[HISS] ZnAl4As4S in R3m, +2.4% biaxial strain in the (0001) plane, other dimensions held: theoretical VBM–CBM gap = 2.55 eV
[DFT (PBEsol)] BrILi2 in I-42d: ⟨ε_∞⟩ = 3.103, directionally averaged long-wavelength refractive index = 1.762, double refraction (n_e − n_o) = 0.004